Calculated properties

According to r2SCAN+rVV10, a free-standing (100) slab of polar orthorhombic (Pca21) ZrO2 with 6 cation layers (polar axis c, in-plane lattice relaxed, with areas as cut, bare) (remark: not checked against measurements; the film left that phase as it relaxed, and what it became depends on the search) has an interlayer spacing between cation layers 1 and 2 (numbered from the surface, averaged over both faces) of 2.475 angstrom, an interlayer spacing between cation layers 2 and 3 (numbered from the surface, averaged over both faces) of 2.754 angstrom and an interlayer spacing between cation layers 3 and 4 (numbered from the surface, averaged over both faces) of 2.464 angstrom.

At the r2SCAN+rVV10 level, a (111) slab in vacuum with 5 cation layers cut from bulk rhombohedral HfO2 (space group R3) (indexed on a 5.1 × 5.1 × 5.1 Å cell, at -1.5% biaxial strain, bare, faces named by its polarization as cut) (remark: not checked against measurements; the film left that phase as it relaxed, and what it became depends on the search) shows a cation layer 1–2 spacing (numbering from the +P face) of 2.949 angstrom, a cation layer 2–3 spacing (numbering from the +P face) of 3.014 angstrom, a cation layer 3–4 spacing (numbering from the +P face) of 3.013 angstrom and a cation layer 4–5 spacing (numbering from the +P face) of 2.948 angstrom.

At the r2SCAN+rVV10 level, a free-standing (011) film of 8 cation layers cut from polar orthorhombic (Pca21) Hf0.5Zr0.5O2 (polar axis c, Hf and Zr in alternate planes, with 3 × (O replaced by 2 F) on each face per 37 Å² cell) (remark: not checked against measurements) shows a cation layer 1–2 spacing (numbering from the +P face) of 1.574 angstrom, a cation layer 2–3 spacing (numbering from the +P face) of 1.928 angstrom, a cation layer 3–4 spacing (numbering from the +P face) of 1.820 angstrom, a cation layer 4–5 spacing (numbering from the +P face) of 1.803 angstrom, a cation layer 5–6 spacing (numbering from the +P face) of 1.773 angstrom and a cation layer 6–7 spacing (numbering from the +P face) of 1.832 angstrom.

At the r2SCAN+rVV10 level, a free-standing (001) film of 3 cation layers cut from anatase (I41/amd) TiO2 (bare) (remark: not checked against measurements) shows an interlayer spacing between cation layers 1 and 2 (numbered from the surface, averaged over both faces) of 2.330 angstrom.